DFT results

Na5RbH6 [P-62m, no. 189] / r2SCAN meta-GGA / direction-averaged optical dielectric constant 2.896 / direction-averaged n(0) 1.702 / refractive index difference ne − no -0.004
Ru2LaAsP [I4mm, no. 107] / HSE06 hybrid DFT / calculated band gap Eg 0.00 eV
SnPt2Sc [P63/mmc, no. 194] / PET-OMat-S (machine-learned potential) / lowest zone-centre optic mode frequency (negative when imaginary) 45.32 cm^-1
ZrTi2C [P63/mmc, no. 194] / PBEsol+DMFT / largest long-lived d-shell local moment in the paramagnetic state 0.076 Bohr magnetons / largest equal-time local magnetic moment of any d shell 1.554 Bohr magnetons / m*/m_band 1.083
Zn2Be3Te5 [I-4m2] / MGGAC / calculated min. direct gap 2.789 eV
cooperite (platinum(II) sulfide), ε_biax = -4.5% in the (100) plane, all other strains zero / r2SCAN meta-GGA / mean distance to the closest neighbouring atom 2.242 Å / minimum first-shell coordination distance d_min of Pt 2.237 Å / first-shell Pt bond distance (max.) 2.258 Å
InGa2Y3N6 [C2/m, no. 12] / r2SCAN meta-GGA / avg. NN distance at the Ga site (6 neighbors) 2.309 Å
Rh3IrFe [Cm, no. 8] / DFT-LDA (remark: not the ground state) / DOS near EF (about ±0.4 eV) 1.287 states/eV per atom / spin polarisation of the electronic states near the Fermi level 2.65 % / maximum spin magnetic moment on a single atom 2.481 Bohr magnetons
ordered PbS0.25Te0.75 [C2/m, no. 12] / HSE06 hybrid DFT / calculated min. direct gap 1.122 eV
In2AlGaTe4 [I-42m] / BEEF-vdW / volume 32.8 Å³/atom
ordered CaS0.25Se0.75 [P4/mmm, no. 123] / PET-OMAD-S (machine-learned potential) / mean phonon thermal conductivity κph at a temperature of 300 K 11.34 W m-1 K-1 / κph(300 K) perpendicular to the c axis 12.22 W m-1 K-1 / lattice thermal conductivity κL along c at 300 K 9.576 W m-1 K-1 / direction-averaged lattice contribution to the thermal conductivity at 300 K with every element isotopically pure 11.91 W m-1 K-1
LiInSSe [I212121], +1.5% uniaxial strain along [100] / DFT (PBEsol) / calculated band gap Eg 1.86 eV